{"formula": "Cs₃ReO₅", "sg": "Cmcm, #63", "case": "holes", "xc": "HSE06+SOC", "remark": "The holes are so heavy that they may hop rather than move in bands, which the calculation assumes", "600 K Seebeck coefficient when doped to 1e+18 carriers per cubic centimeter [uV/K]": 828, "600 K Seebeck coefficient when doped to 1e+19 carriers per cubic centimeter [uV/K]": 630, "600 K Seebeck coefficient when doped to 1e+20 carriers per cubic centimeter [uV/K]": 431, "600 K Seebeck coefficient when doped to 1e+21 carriers per cubic centimeter [uV/K]": 229}
{"formula": "Ca₂CrNbO₆", "sg": "P2₁/c, #14", "case": "Ca 2p3/2 core level", "xc": "HSE", "core-electron binding energy (CEBE) measured from the VB top [eV]": 343.50}
{"formula": "2H-MoS2", "sg": "P63/mmc", "case": "at 600 K", "xc": "r2SCAN+rVV10", "size of cubic forces relative to harmonic forces in per cent for classical thermal motion": 16, "% of heat-carrying phonon scattering from 4ph processes": 4, "percent of lattice heat conduction due to interband phonon tunneling": 0.00}
{"formula": "Ga₂O(PO₄)", "sg": "P-1, #2", "case": "at 600 K", "xc": "r²SCAN", "ω at 50% κ_ph accumulation (100 nm grains) [cm⁻¹]": 118, "ω at 90% κ_ph accumulation (100 nm grains) [cm⁻¹]": 589}
{"formula": "IrAsTe", "sg": "P2₁3, #198", "xc": "r²SCAN", "remark": "without LO-TO splitting", "highest phonon wavenumber at q = 0 (without LO–TO splitting) [cm⁻¹]": 251}
{"formula": "BiAuSeS", "sg": "R3m", "xc": "r2SCAN+rVV10 and r2SCAN", "main Raman peak position [cm⁻¹]": 378, "percentage contribution of the strongest mode to the total integrated Raman intensity": 53, "Raman efficiency of the strongest peak [×10⁻⁹ per cm per sr]": 3000, "differential Raman cross section per unit volume summed over all lines [×10⁻⁹ per cm per sr]": 5600, "mean ε_∞": 9.52}
{"formula": "Sc₃MgRu₂", "sg": "P4/mmm, #123", "xc": "r²SCAN", "Δa/a (%) per 1% ΔV/V": 0.18, "% change in c per 1% change in cell volume": 0.64}
{"formula": "BaCuP", "sg": "P-6m2, #187", "xc": "r²SCAN", "maximum longitudinal piezoelectric coefficient e_33* [C m⁻²]": 0.28, "longitudinal piezoelectric d constant maximised over direction [pC/N]": 3.0, "highest shear-mode piezoelectric charge coefficient [pC/N]": 6.0, "magnitude of the hydrostatic piezoelectric strain constant [pC/N]": 0.0, "highest longitudinal piezoelectric coefficient g [mV m/N]": 18.0, "(k_t²)_max [%]": 0.4}